Computed values

VBrCl [P3m1] by mTASK (remark: not the ground state) → calculated energy band gap 2.66 eV
ordered VS1.25Te0.75 [P3m1] by rVV10 (remark: without LO-TO splitting) → maximum zone-center phonon frequency (no LO-TO splitting) 340 cm⁻¹
Li6YLuAs4 [C2/m] by WC (remark: doubtful: the gap is so narrow that the bands may be crossed or inverted) → calculated minimum vertical band gap 0.093 eV
Pt3Li2 [P-3m1] by DFT (LDA) → formation energy -0.48 eV/atom